DFT results

PtCaGe (P21/c, #14), (001) face, 3.5 Å film by r2SCAN+SOC (remark: doubtful: it includes the strain energy of another functional's geometry) → surface energy 1.2 J/m2